r²SCAN gives F trapped at a vacancy of Ta in TaB2 (P6/mmm) (F next to 1 B, host B displaced off the lattice sites) (remark: the real crystal is probably full of vacancies, unlike this ideal one) an energy quantum of the softest of the three localised fluorine vibrations with the host held fixed of 49 meV, a F vibrational energy ħω (middle of three modes, frozen host lattice) of 53 meV and a highest of the three localised-mode energies of fluorine (frozen host) of 90 meV.

r²SCAN predicts that F trapped at a vacancy of Ta in Ta2AlC (P63/mmc) (F next to 3 Al and 1 Ta) has an energy quantum of the softest of the three localised fluorine vibrations with the host held fixed of 32 meV, a F vibrational energy ħω (middle of three modes, frozen host lattice) of 32 meV and a highest of the three localised-mode energies of fluorine (frozen host) of 34 meV.